Simulation summary

- cubic pyrochlore Y2Ge2O7, -1.2% uniaxial deformation along [111]: GGA-PBE mean electron effective mass 0.32 electron masses
- tetragonal BaTiO3 (P4mm), under biaxial strain of +1% in the (001) plane: PW91 theoretical band gap 1.74 eV [experimental value: unstrained BaTiO3 (tetragonal, P4mm): band gap 3.2 eV (approximate)]